DFT results

With RPA@r2SCAN, we obtain for InAu3 (Fm-3m) (remark: doubtful: the cell and its end members may not have kept one structure) an energy of mixing from Au and In in the Im-3m structure of -148.4 meV/atom.
Calculations on In3Au (Fm-3m) with PET-OMAD-S (machine-learned potential) (remark: doubtful: the cell and its end members may not have kept one structure) yield an energy of mixing from Au and In in the Im-3m structure of -16.28 meV/atom.